Simulation summary

| crystal | symmetry | case | theory | E_strain [meV/atom] | τ [GPa] |
|---|---|---|---|---|---|
| tantalum monoarsenide (TaAs) | I4_1md, no. 109 | shear strain of +5.4% between the [110] and [001] directions | SOGGA | 14.02 | 5.192 |